Computed values

Q: What does DFT (PBE) give for B2 ScRu (-2.4% axial strain in the [001] direction)?
A: The lowest optical-branch frequency at the BZ center (negative for an imaginary mode) is 210.9 1/cm.

Q: What does vdW-DF give for hcp Ag (#194)?
A: The lowest optical-branch frequency at the BZ center (negative for an imaginary mode) is 59.64 1/cm.

Q: What does DFT (PBEsol) give for MgZnSSe (#156)?
A: The lowest optical-branch frequency at the BZ center (negative for an imaginary mode) is 55.90 1/cm.

Q: What does DFT-LDA give for a sheet of Mo3S4Se2 (+1% biaxial strain in its plane)?
A: The lowest optical-branch frequency at the BZ center (negative for an imaginary mode) is 110.7 1/cm.

Q: What does PET-OMat-S (machine-learned potential) give for Ge₅Si₇ (#8)?
A: The lowest optical-branch frequency at the BZ center (negative for an imaginary mode) is 65.22 1/cm.

Q: What does r2SCAN meta-GGA give for NbCrN (P4/nmm) (-1.5% biaxial strain in the (001) plane, other dimensions held)?
A: The lowest optical-branch frequency at the BZ center (negative for an imaginary mode) is 146.8 1/cm.

Q: What does DFT (PBEsol) give for GeSiO4 (Cmmm) (on the lattice of SnSiO4)?
A: The lowest optical-branch frequency at the BZ center (negative for an imaginary mode) is 167.7 1/cm.

Task: estimate the DFT-LDA result for Tl2Na2PBr (P4mm).
Answer: lowest optical-branch frequency at the BZ center (negative for an imaginary mode) -47.55 1/cm

Q: What does GFN1-xTB (tight binding) give for GeSi₂ (#119) ((001)-plane biaxial strain: -0.5%)?
A: The lowest optical-branch frequency at the BZ center (negative for an imaginary mode) is 81.48 1/cm.

Task: estimate the PET-OMat-S (machine-learned potential) result for Hf₂TaNbC₄ (#12).
Answer: lowest optical-branch frequency at the BZ center (negative for an imaginary mode) 119.4 1/cm

Q: What does DFT (PBEsol) give for Y₄AgHg₂In (#166)?
A: The lowest optical-branch frequency at the BZ center (negative for an imaginary mode) is 46.85 1/cm.

Q: What does PBE+D3(BJ) give for TaMoS₂Se₂ (#187) ((0001)-plane biaxial strain: +2.4%)?
A: The lowest optical-branch frequency at the BZ center (negative for an imaginary mode) is 23.21 1/cm.

Task: estimate the GFN1-xTB (tight binding) result for rhombohedral Bi2Se3 (R-3m) (+1% biaxial strain in the (0001) plane).
Answer: lowest optical-branch frequency at the BZ center (negative for an imaginary mode) 46.14 1/cm

Task: estimate the DFT (PBEsol) result for a freestanding sheet of Al₂BN₃.
Answer: lowest optical-branch frequency at the BZ center (negative for an imaginary mode) 193.6 1/cm

Task: estimate the DFT (PBEsol) result for NaSb (#123).
Answer: lowest optical-branch frequency at the BZ center (negative for an imaginary mode) 114.2 1/cm

Task: estimate the DFT (PBE) result for SnGe₃Si₂N₈ (#6).
Answer: lowest optical-branch frequency at the BZ center (negative for an imaginary mode) 91.45 1/cm

Task: estimate the PET-OMAD-S (machine-learned potential) result for PbCdSe2 (P3m1).
Answer: lowest optical-branch frequency at the BZ center (negative for an imaginary mode) 13.82 1/cm

Task: estimate the MEAM (force field) result for L12 PdCu₃ (#221) ((111)-plane biaxial strain: +2%, cell clamped out of plane).
Answer: lowest optical-branch frequency at the BZ center (negative for an imaginary mode) 110.8 1/cm

Task: estimate the SevenNet-0 (machine-learned potential) result for GaBAs₂ (#160) (constrained to the GaBP₂ lattice).
Answer: lowest optical-branch frequency at the BZ center (negative for an imaginary mode) 79.78 1/cm

Q: What does DFT (PBEsol) give for CdSiN2 (R3m) (-1% biaxial strain in the (0001) plane)?
A: The lowest optical-branch frequency at the BZ center (negative for an imaginary mode) is 112.4 1/cm.

Task: estimate the DFT-LDA result for tetragonal SiS₂ (#122).
Answer: lowest optical-branch frequency at the BZ center (negative for an imaginary mode) 119.4 1/cm, average high-frequency dielectric constant 5.768, direction-averaged n(0) 2.402 and n_e − n_o 0.031

Q: What does DFT (PBE) give for SnC (#156)?
A: The lowest optical-branch frequency at the BZ center (negative for an imaginary mode) is 63.71 1/cm.

Q: What does DFT (PBEsol) give for SnSi3 (P3m1) (at 2 GPa)?
A: The lowest optical-branch frequency at the BZ center (negative for an imaginary mode) is 57.91 1/cm.

Q: What does DFT (PBE) give for Sr₂ZrTiO₆ (#123) (external pressure of 10 GPa)?
A: The lowest optical-branch frequency at the BZ center (negative for an imaginary mode) is -219.9 1/cm.